Within r2SCAN+rVV10, BiSnSe₂I (Pnma) is found to have a G-modulus of 12 GPa and a Young's modulus of elasticity of 30 GPa.

CuGa₂AsTe₂ (I4̄m2) was studied in DD-r2SCANH with spin-orbit coupling, where its bandgap difference (lowest direct − fundamental, DD-r2SCANH) equals 0.00 eV.